formula; case; method; remark; change in Griffith work of interfacial separation per solute atom (Rice-Wang, negative if embrittling), solute at the energetically preferred site on either fracture surface [eV]
O segregated at the Σ5 (310)[001] symmetric tilt grain boundary in fcc Ir; 0.94 nm² per solute atom; RPBE; only its sign in r2SCAN was checked against measurements; -2.90